{"formula": "gaseous SCl", "case": "name: sulfur monochloride", "xc": "ωB97X-D3(BJ)", "net atomic charge of sulfur in the Hirshfeld scheme [e]": 0.01, "net atomic charge of chlorine in the Hirshfeld scheme [e]": -0.01, "Hirshfeld spin population on the S atom": 0.82, "Hirshfeld spin population on the Cl atom": 0.18}
{"formula": "gaseous SO(OH)⁺", "case": "singlet, cation of: hydroxooxosulfur", "xc": "ωB97X-D3(BJ)", "net atomic charge of sulfur in the Hirshfeld scheme [e]": 0.81, "Hirshfeld charge on the terminal O atom bonded to the central S [e]": -0.06, "Hirshfeld charge of the hydroxo ligand [e]": 0.25}
{"formula": "gaseous SF5Br", "case": "name: bromopentafluorosulfur", "xc": "ωB97X-D3(BJ)", "net atomic charge of sulfur in the Hirshfeld scheme [e]": 0.52, "q_Hirshfeld per F atom [e]": -0.10, "net atomic charge of bromine in the Hirshfeld scheme [e]": -0.02}
{"formula": "gaseous S(OH)", "case": "name: hydroxosulfur", "xc": "ωB97X-D3(BJ)", "net atomic charge of sulfur in the Hirshfeld scheme [e]": -0.01, "Hirshfeld charge of the hydroxo ligand [e]": 0.01, "Hirshfeld spin population on the S atom": 0.81, "OH ligand Hirshfeld spin population": 0.19}
{"formula": "gaseous SFBr⁻", "case": "doublet, anion of: bromofluorosulfur", "xc": "ωB97X-D3(BJ)", "net atomic charge of sulfur in the Hirshfeld scheme [e]": -0.17, "net atomic charge of fluorine in the Hirshfeld scheme [e]": -0.28, "net atomic charge of bromine in the Hirshfeld scheme [e]": -0.55, "Hirshfeld spin population on the S atom": 0.73, "Hirshfeld spin population on the F atom": 0.10, "Hirshfeld spin population on the Br atom": 0.17}
{"formula": "gaseous SBr⁺", "case": "triplet, cation of: sulfur monobromide", "xc": "ωB97X-D3(BJ)", "net atomic charge of sulfur in the Hirshfeld scheme [e]": 0.52, "net atomic charge of bromine in the Hirshfeld scheme [e]": 0.48, "Hirshfeld spin population on the S atom": 1.42, "Hirshfeld spin population on the Br atom": 0.58}